Calculated properties

Compound  System  Method  Remark  log10(rate/s⁻¹) per free site from the gas at 1 Torr, 400 °C  log10(rate/s⁻¹) per free site from the gas at 1 Torr, 600 °C  log10(rate/s⁻¹) per free site from the gas at 1 Torr, 800 °C  log10(rate/s⁻¹) per free site from the gas at 1 Torr, 1000 °C  log10(k/s⁻¹) from the adsorbed state at 400 °C  log10(k/s⁻¹) from the adsorbed state at 600 °C
H/Si(001)-(2×1), H-covered everywhere but the reaction site  reaction Ge2H6(g) → Ge2H5* + H* (dissociative adsorption) at the two atoms of one dimer (bare Si and bare Si), surface cell area 2.36 nm²  transition-state theory on HSE06-D3(BJ)//r2SCAN+rVV10  r2SCAN+rVV10 missed its lab check on barriers  4.2  3.6  3.3  3.1  10.7  11.1